crystal & functional & remark & reaction energy (each species adsorbed separately) [eV] \\
\hline
surface reaction Ru(C$_2$H$_5$)Cl(CO)$_3$_ads → Ru(C$_2$H$_4$)Cl(CO)$_3$_ads + H_ads on single-crystal Ru(0001) & rev-vdW-DF2 & this method puts whole depositions too far uphill; a ligand is bound by another atom than usual & -0.64 \\